Calculated properties

## Zn₂PtBaSi [I4mm]
PBEsol results
lowest optical phonon at the zone centre (negative if imaginary): 78.49 cm⁻¹
resistivity from phonons at 300 K (in the basal plane): 28.07 μΩ cm
resistivity from phonons at 300 K (along c): 19.44 μΩ cm
electron-phonon coupling constant λ: 0.417
electrons' mean free path at 300 K: 8.304 nm

## SrAg2Te2 [P-3m1]
vdW-DF3-opt2 results
lowest optical phonon at the zone centre (negative if imaginary): 33.46 cm⁻¹

## Ca₄O₃ [P4̄3m]
r²SCAN results
lowest optical phonon at the zone centre (negative if imaginary): 168.2 cm⁻¹
mean lattice thermal conductivity at 300 K: 15.90 W/(m K)
mean lattice thermal conductivity at 300 K with a single isotope of each element: 16.29 W/(m K)

## Zn₃CdSeTe₃ [Amm2]
PET-MAD-S 1.6 (machine-learned potential) results
lowest optical phonon at the zone centre (negative if imaginary): 32.52 cm⁻¹
mean lattice thermal conductivity at 300 K: 4.567 W/(m K)
mean lattice thermal conductivity at 300 K with a single isotope of each element: 4.693 W/(m K)

## Zn₄S₂SeTe [P4̄m2]
PET-MAD-S 1.6 (machine-learned potential) results
lowest optical phonon at the zone centre (negative if imaginary): 56.37 cm⁻¹
mean lattice thermal conductivity at 300 K: 13.44 W/(m K)
lattice thermal conductivity across the c axis at 300 K: 14.74 W/(m K)
lattice thermal conductivity along the c axis at 300 K: 10.83 W/(m K)
mean lattice thermal conductivity at 300 K with a single isotope of each element: 14.04 W/(m K)

## L12 PdCu3 [Pm-3m], at 1.5 GPa
MEAM (force field) results
lowest optical phonon at the zone centre (negative if imaginary): 127.6 cm⁻¹

## Li5CuO4 [C2/m], -1.5% biaxial strain in the (100) plane
MACE-MPA-0 (machine-learned potential) results
lowest optical phonon at the zone centre (negative if imaginary): 242.4 cm⁻¹

## HgBa₂O₂Cl₂ [C2/m]
r²SCAN+D3(BJ)-ATM results
lowest optical phonon at the zone centre (negative if imaginary): 72.54 cm⁻¹
mean electronic relative permittivity: 3.402
long-wavelength refractive index (mean over directions): 1.844

## TiBaLi₂O₄ [I4̄2m]
SevenNet-l3i5 (machine-learned potential) results
lowest optical phonon at the zone centre (negative if imaginary): 131.9 cm⁻¹

## InAgPtSc [F4̄3m]
MACE-MPA-0 (machine-learned potential) results
lowest optical phonon at the zone centre (negative if imaginary): 60.24 cm⁻¹

## Cu₃Mg₃S₄Te₂ [P3m1], at 2 GPa
PET-OMat-S (machine-learned potential) results
lowest optical phonon at the zone centre (negative if imaginary): 12.60 cm⁻¹

## Sc2AuCuGe2 [P3m1]
PET-OMAD-S (machine-learned potential) results
lowest optical phonon at the zone centre (negative if imaginary): 96.99 cm⁻¹